Computed values

r²SCAN+rVV10 shifted to the HSE06 gap predicts that triclinic C26H22N4O4 (space group P-1) has a refractive index at 589 nm (at 42° from a) of 1.66, a refractive index at 589 nm (at 6° from c) of 1.93 and a refractive index at 589 nm (at 31° from b) of 2.31.
r²SCAN+U shifted to the HSE06 gap gives monoclinic TiCrSr2O6 (space group C2/m) a refractive index at 589 nm (nearly perpendicular to the bc plane) of 2.30, a refractive index at 589 nm (at 5° from c) of 2.51 and a refractive index at 589 nm (along b) of 2.52.
r²SCAN+rVV10 shifted to the HSE06 gap gives Sn2SiF8 (space group C2/m) a refractive index at 589 nm (at 26° from c) of 1.64, a refractive index at 589 nm (along b) of 1.67 and a refractive index at 589 nm (at 10° from a) of 1.68.
r²SCAN+rVV10 shifted to the HSE06 gap predicts that C8H10Li4O13 (space group C2221) has a refractive index at 589 nm (along a) of 1.59, a refractive index at 589 nm (along b) of 1.62 and a refractive index at 589 nm (along c) of 1.52.
r²SCAN shifted to the HSE06 gap predicts that orthorhombic AlCu2YSr2O7 (space group Ima2) has a refractive index at 589 nm (along a) of 1.88, a refractive index at 589 nm (along b) of 2.36 and a refractive index at 589 nm (along c) of 2.33.
r²SCAN shifted to the HSE06 gap predicts that trigonal CaGeWO6 (space group P-31c) has a refractive index at 589 nm (across c) of 2.13 and a refractive index at 589 nm (along c) of 1.99.
r²SCAN+rVV10 shifted to the HSE06 gap predicts that monoclinic HfCs2Br4Cl2 (space group C2/m) has a refractive index at 589 nm (at 43° from a) of 1.87, a refractive index at 589 nm (at 42° from c) of 1.91 and a refractive index at 589 nm (along b) of 1.92.
r²SCAN shifted to the HSE06 gap gives chalcopyrite NaPN2 (space group I-42d) a refractive index at 589 nm (across c) of 1.95 and a refractive index at 589 nm (along c) of 1.92.
r²SCAN+U shifted to the HSE06 gap predicts that rhombohedral MoNbMg2O6 (space group R3) has a refractive index at 589 nm (across c) of 2.43 and a refractive index at 589 nm (along c) of 2.44.
r²SCAN+rVV10 shifted to the HSE06 gap gives Cs2KPtO2 (space group Pnnm) a refractive index at 589 nm (along a) of 2.02, a refractive index at 589 nm (along b) of 2.05 and a refractive index at 589 nm (along c) of 1.98.
r²SCAN+rVV10 shifted to the HSE06 gap gives monoclinic HfTlS2Cl (space group P2_1/m) a refractive index at 589 nm (nearly perpendicular to the ab plane) of 2.55, a refractive index at 589 nm (at 6° from a) of 2.75 and a refractive index at 589 nm (along b) of 2.91.
r²SCAN shifted to the HSE06 gap+SOC predicts that triclinic C10H10Br4Cl2N2O2U (space group P-1) has a refractive index at 589 nm (at 27° from a) of 1.67, a refractive index at 589 nm (at 43° from b) of 1.84 and a refractive index at 589 nm (at 47° from b) of 1.96.